First-principles data

formula  space group  system  theory  result
Pt2ZnSi2  C2/m, #12  Ge_{Si}, x_Ge = 8.33%  SOGGA11  DOS within ~0.4 eV of E_F 0.277 states/eV per atom
FrLuSe2  -  (11-20) film, approximately 8 Å thick, indexed in the unit cell of the ordered structure  HSE06  calculated electronic band gap 2.81 eV